According to r²SCAN, intermetallic MnCu5In2 (P4/mmm) has an In 5p orbital occupancy per atom of 3.0 and a band center ε_5p − EF of occupied In states of -3.58 eV.

According to r²SCAN, Ca3Ni6GaB2 (calcium nickel gallium boride) (R-3m) has an average Bader charge of Ca of 1.29 e, an average Bader charge of Ni of -0.44 e, an average Bader charge of Ga of -0.56 e and an average Bader charge of B of -0.33 e.